DFT results

Ta5Ru (Cmmm) was studied in r2SCAN meta-GGA, where its largest Ru–ligand distance in the first coordination shell equals 2.826 Å. TiSi2-type RuAl2 was studied in r2SCAN meta-GGA, where its largest Ru–ligand distance in the first coordination shell equals 2.720 Å.